{"compound": "W(110), with half a layer of O in threefold hollows (2×1)", "system": "surface W atom (bonded to H, O and 10 W; 1.1 Å below the adsorbate-free surface's top heavy atom) beside the adsorbed product of the step NH3 → NH2* + H* (NH3 dissociates at a bond to H), coverage 0.88 per nm²", "method": "PBEsol ΔSCF on r2SCAN+rVV10 geometries", "remark": "its lab check passed, but had no case like this; the product may have lower forms", "binding energy of the W 4f7/2 photoemission line (zero at the Fermi level, calibrated using one measured line) [eV]": 31.55, "W 4f7/2 core-level shift with respect to the substrate line [eV]": 0.16}